Simulation summary

## double perovskite Ca2CoWO6, neutral cobalt vacancy, 40 atoms per supercell
BEEF-vdW results
remark: doubtful: the run may have ended in a false, metastable or unconverged electronic or spin state
net spin moment of the cell: 3 μB
largest spin moment on one atom: 1.852 μB

## Lu$_{2}$ZnO$_{4}$ (#12), Ag-for-Zn substitution (Ag$_{Zn}$), 1/4 substitution
r2SCAN+D3(BJ) results
net spin moment of the cell: 1 μB
largest spin moment on one atom: 0.319 μB

## tantalum pentoxide (#65), Na-for-Ta substitution (Na$_{Ta}$), 1/8 substitution
DFT-PBEsol results
remark: doubtful
net spin moment of the cell: 0.444 μB
largest spin moment on one atom: 0.555 μB

## Li$_{2}$NiO$_{3}$ (#12), Cu-for-Ni substitution (Cu$_{Ni}$), 1/8 substitution
PBEsol+SOC results
net spin moment of the cell: 1 μB
largest spin moment on one atom: 0.370 μB
largest orbital moment on one atom, in size: 0.015 μB

## Na$_{2}$MnNiO$_{4}$ (#10), neutral Mn vacancy (V$_{Mn}$), 32-atom supercell
TM results
net spin moment of the cell: 13 μB
largest spin moment on one atom: 2.736 μB

## Rb$_{2}$Mn$_{3}$S$_{4}$ (#72), neutral O in an interstitial position (O$_{i}$), 36-atom supercell
SOGGA11 results
remark: not the ground state
net spin moment of the cell: 58 μB
largest spin moment on one atom: 4.317 μB

## Mn$_{2}$CuAs$_{2}$O$_{8}$ (#2), neutral H in an interstitial position (H$_{i}$), 26-atom supercell
PBEsol+U results
remark: doubtful: the moment doesn't fit the electron count, so bands are partly filled on this k-mesh
net spin moment of the cell: 20.53 μB
largest spin moment on one atom: 4.617 μB

## RbInBiH (#160), neutral H vacancy (V$_{H}$), 32-atom supercell
DFT (LDA) results
remark: doubtful: the moment doesn't fit the electron count, so bands are partly filled on this k-mesh
net spin moment of the cell: 0.670 μB
largest spin moment on one atom: 0.242 μB

## Cu$_{2}$BiInSe$_{4}$ (#121), Ti-for-Bi substitution (Ti$_{Bi}$), 1/4 substitution
r2SCAN+D3(BJ) results
net spin moment of the cell: 1 μB
largest spin moment on one atom: 0.881 μB

## Cs2PdI2Br4 (I4/mmm), S substituting for Br, 1 in 16
r2SCAN+rVV10 results
net spin moment of the cell: 1 μB
largest spin moment on one atom: 0.498 μB

## MgInF$_{5}$ (#15), Pb-for-In substitution (Pb$_{In}$), 1/4 substitution
AM05 results
net spin moment of the cell: 1 μB
largest spin moment on one atom: 0.329 μB

## RbNaCuP (#11), neutral P vacancy (V$_{P}$), 32-atom supercell
vdW-DF-cx results
remark: doubtful: the moment doesn't fit the electron count, so bands are partly filled on this k-mesh
net spin moment of the cell: 0.866 μB
largest spin moment on one atom: 0.096 μB

## Cs$_{3}$KAu$_{2}$P$_{2}$ (#6), neutral F in an interstitial position (F$_{i}$), 32-atom supercell
DFT-PBEsol results
remark: doubtful: the moment doesn't fit the electron count, so bands are partly filled on this k-mesh
net spin moment of the cell: 0.752 μB
largest spin moment on one atom: 0.151 μB

## LaScNiS$_{3}$ (#11), neutral S vacancy (V$_{S}$) (6-fold site), 24-atom supercell
DFT (r2SCAN) results
remark: doubtful
net spin moment of the cell: 0.148 μB
largest spin moment on one atom: 0.051 μB

## Ga$_{3}$Al$_{5}$P$_{5}$As$_{3}$ (#8), neutral P vacancy (V$_{P}$) (site 1 of 5), 32-atom supercell
PBEsol+D3(BJ) results
remark: doubtful
net spin moment of the cell: 0.038 μB
largest spin moment on one atom: 0.005 μB

## MgGeP2 (I-42d), Ag substituting for Mg, 1 in 10
MS1 results
net spin moment of the cell: 0.998 μB
largest spin moment on one atom: 0.153 μB